First-principles data

- HfZrO$_{4}$ (space group Pc, monoclinic), aluminum-titanium pair (Al$_\text{Hf}$–Ti$_\text{Hf}$), polar orthorhombic phase, Hf and Zr in alternate (001) planes, charge -2, spin 1/2, about C1 symmetry, nucleus: Zr with 7 O at 2.05 to 2.24 Å, 3.39 Å from the atom with the most spin: HSE06 (remark: not checked against measurements) quadrupole interaction constant eQV_zz/h for zirconium-91 15.8 MHz, quadrupole asymmetry parameter 0.73
- monoclinic ZrO$_{2}$ (space group P2$_{1}$/c, monoclinic), gallium-nitrogen pair (Ga$_\text{Zr}$–N$_\text{O}$), charge -1, spin 1/2, on the O site with 3 Zr at a mean 2.09 Å, about C1 symmetry, nucleus: Zr with 6 O at 2.05 to 2.30 Å and 1 N at 2.21 Å, 2.21 Å from the atom with the most spin: HSE06 (remark: this charge is never the stable one) quadrupole interaction constant eQV_zz/h for zirconium-91 -24.8 MHz, quadrupole asymmetry parameter 0.70, integrated spin magnetization in the atom's Voronoi volume -0.008 electrons, N$_{s}$↑ − N$_{s}$↓ in the atom's PAW sphere -0.003 electrons, d-projected spin magnetization within the atom's PAW sphere -0.009 electrons, N$_{f}$↑ − N$_{f}$↓ in the atom's PAW sphere 0.001 electrons